DFT results

With GFN1-xTB (tight binding), we obtain for ordered Ge₀.₁₂₅Si₀.₈₇₅ (I4̄2m) a bulk elastic modulus of 82 GPa. With SevenNet-l3i5 (machine-learned potential), we obtain for Sn₄Ni₄AuAg (Pm) a volume of 17 Å^3/atom. Calculations on ordered Hf₀.₅Zr₀.₅N (P6̄m2) (ε_biax = -3.6% in the (0001) plane) with GGA-PBEsol yield a mean density of states in a window of roughly ±0.2 eV centred on E_F of 0.290 states/eV per atom, an energy difference ΔE with respect to the unstrained lattice of 60.05 meV per atom and an average in-plane stress (σ_xx + σ_yy)/2 (tensile > 0) of -23.69 GPa. Calculations on ordered Mg₀.₇₅Zn₀.₂₅O (Imm2) (uniaxially strained by -1% along [100]) with rSCAN yield a hole effective mass m_h* harmonically averaged over directions of 2.018 m_0. With GGA-PBE, we obtain for NiVP (F4̄3m) a mean density of states in a window of roughly ±0.2 eV centred on E_F of 0.854 states/eV per atom, a ⟨v_F⟩ of 1.807 10⁵ m/s, a spin polarization P close to the Fermi level of 58.19 % and a maximum spin magnetic moment on a single atom of 1.505 μB. Calculations on ZnHgSnO₃ (Cm) (at p = 8 GPa) with RPBE yield a volume of 14 Å^3/atom. With GGA-PBE, we obtain for InNO₄ (P3₂21) (uniaxially strained by -1% along [112̄0]) an energy difference ΔE with respect to the unstrained lattice of 0.500 meV per atom and a uniaxial stress (+ tensile, − compressive) of -1.204 GPa. Calculations on V3NbC4 (Cmmm) with PET-OMat-S (machine-learned potential) yield a heat of formation of -0.4 eV atom⁻¹.